First-principles data

compound & case & functional & remark & isotropic hyperfine coupling constant of ⁶⁷Zn [MHz] & ⁶⁷Zn anisotropic hyperfine constant b (A∥ = a + 2b) [MHz] \\
\hline
wurtzite zinc oxide & N replacing O complexed with Ag replacing Zn, charge +2, spin 1, about Cs symmetry, nucleus: Zn with 3 O at 1.91 to 1.93 Å and 1 N at 2.05 Å, 2.05 Å from the atom with the most spin & DD-PBE0 on HSE06 geometries & rough, as it's sensitive to the k-mesh; the isotropic part lacks core polarization & 7.55 & 3.51 \\